Simulation summary

compound; space group; functional; computed least direct gap [eV]
PuKF6; P-31c; HSE; 3.84